the intermediate in the aqueous cleavage of the Si-O bond of Si(OH)3-OSi(OH)3 (a cluster model of SiO2) by HF2⁻, 2 further explicit waters, etchant at 1 mol/L, associative path; at this point: adduct by B3LYP-D4/C-PCM => Si-O distance (bond to the leaving group) 1.653 Å, Si-F distance (new bond) 1.745 Å, angle between the new bond and the bond to the leaving group 92 degrees
first intermediate in the aqueous cleavage of the Si-O bond of SiF3-OSi(OSiH3)3 (a cluster model of SiO2) by water, 3 further explicit waters, in pure water, associative path; at this point: adduct by B3LYP-D4/C-PCM => Si-O distance (bond to the leaving group) 1.641 Å